Calculated properties

SOGGA run on hexagonal CdK6Te4 (P63mc), neutral vacancy on the K sublattice (VK) (9-fold site), 44-atom simulation cell (remark: doubtful) finished: net spin moment of the cell = 0.491 μB, largest spin moment on one atom = 0.036 μB
HSE06 run on orthorhombic AlGa3P3Sb (Pmm2), neutral antisite Ga on the Sb sublattice (GaSb), 32-atom simulation cell (remark: doubtful) finished: net spin moment of the cell = 0.000 μB
PBEsol run on rhombohedral FeLa2LiO6 (R-3), P on the Li site (PLi), sublattice concentration 1/4 (remark: not the ground state; doubtful: the cell isn't fully relaxed) finished: net spin moment of the cell = 14 μB, largest spin moment on one atom = 2.877 μB
PBEsol run on triclinic Al2Fe3Si3 (P-1), Br on the Si site (BrSi) (6-fold site), sublattice concentration 1/12 finished: net spin moment of the cell = 1 μB, largest spin moment on one atom = 0.686 μB
PBEsol run on monoclinic barium divanadate (C2/m), Y on the Ba site (Y(Ba)), 25% Y substitution finished: net spin moment of the cell = 1 μB, largest spin moment on one atom = 0.185 μB
SCAN+rVV10 run on monoclinic Sc3NO3 (P21/m), Si on the N site (SiN), sublattice concentration 1/4 finished: net spin moment of the cell = 1 μB, largest spin moment on one atom = 0.217 μB
r2SCAN run on Ge2Si (P31m), neutral Si vacancy, 36-atom cell (remark: doubtful) finished: net spin moment of the cell = 0.499 μB, largest spin moment on one atom = 0.145 μB
PBEsol run on monoclinic SnMn4O8 (C2/m), neutral vacancy on the O sublattice (VO) (site 2 of 3), 26-atom simulation cell (remark: not the ground state; doubtful: the moment doesn't fit the electron count, so bands are partly filled on this k-mesh) finished: net spin moment of the cell = 33.89 μB, largest spin moment on one atom = 4.122 μB
r2SCAN+D3(BJ)-ATM run on Rb2OsF2Cl4 (C2/m), neutral Os-on-Rb antisite, 36-atom cell finished: net spin moment of the cell = 7 μB, largest spin moment on one atom = 1.111 μB
mBEEF run on Ruddlesden–Popper Sr3Ti2O7 (I4/mmm), Ir substituting for Sr (9-fold site), 1 in 12 finished: net spin moment of the cell = 0.999 μB, largest spin moment on one atom = 0.702 μB
HSE06 run on orthorhombic VZnScO4 (Imma), N on the O site (N(O)) (next to 2 Sc, 1 V and 1 Zn), sublattice concentration 1/16 finished: net spin moment of the cell = 7 μB, largest spin moment on one atom = 1.843 μB
r2SCAN run on monoclinic GaCrCu2O4 (C2/m), Co on the Cu site (CoCu), sublattice concentration 1/8 finished: net spin moment of the cell = 2 μB, largest spin moment on one atom = 2.556 μB
HSE06 run on monoclinic CuRhSe4 (P2/m), Fe on the Cu site (FeCu), sublattice concentration 1/4 finished: net spin moment of the cell = 2.998 μB, largest spin moment on one atom = 3.176 μB
PBEsol run on Ag2ZnSnS4 (I-42m), Mn substituting for Ag, 1 in 8 (remark: doubtful: the moment doesn't fit the electron count, so bands are partly filled on this k-mesh) finished: net spin moment of the cell = 4.519 μB, largest spin moment on one atom = 3.976 μB
r2SCAN run on trigonal NiPdK2H6 (P-3m1), Al on the Ni site (AlNi), sublattice concentration 1/6 (remark: doubtful) finished: net spin moment of the cell = 0.868 μB, largest spin moment on one atom = 0.224 μB
HSE06 run on rock-salt GaN (Fm-3m), Cd substituting for Ga, 1 in 27 (remark: doubtful) finished: net spin moment of the cell = 0.250 μB, largest spin moment on one atom = 0.026 μB
r2SCAN run on monoclinic potassium trichlorogermanate (P21/m), Ga on the Ge site (GaGe), sublattice concentration 1/6 finished: net spin moment of the cell = 1 μB, largest spin moment on one atom = 0.272 μB
WC run on fluorite calcium difluoride, Nb on the Ca site (NbCa), sublattice concentration 1/8 finished: net spin moment of the cell = 1 μB, largest spin moment on one atom = 0.576 μB
r2SCAN+rVV10 run on orthorhombic SnGeSi10 (Pmm2), In on the Sn site (InSn), sublattice concentration 1/4 (remark: doubtful) finished: net spin moment of the cell = 0.259 μB, largest spin moment on one atom = 0.028 μB
r2SCAN run on tetragonal BiPt12Mg3 (P4/mmm), Ni on the Pt site (NiPt) (site 3 of 5), sublattice concentration 1/24 (remark: doubtful) finished: net spin moment of the cell = 1.835 μB
r2SCAN run on monoclinic AlInY2N4 (Pm), Pb on the Al site (PbAl), sublattice concentration 1/4 finished: net spin moment of the cell = 0.926 μB, largest spin moment on one atom = 0.235 μB
TASK run on GeBi4Te7 (P-3m1), Nb substituting for Bi (site 2 of 2), 1 in 12 finished: net spin moment of the cell = 2 μB, largest spin moment on one atom = 1.696 μB
LAK run on trigonal B3P2As (P3m1), neutral vacancy on the P sublattice (VP) (site 1 of 2), 24-atom simulation cell (remark: doubtful: the cell, or its vacuum, may be too small for this result) finished: net spin moment of the cell = 1 μB, largest spin moment on one atom = 0.362 μB
r2SCAN run on Ba2HgS3 (Pnma), Sb substituting for S (site 1 of 3), 1 in 24 finished: net spin moment of the cell = 1 μB, largest spin moment on one atom = 0.365 μB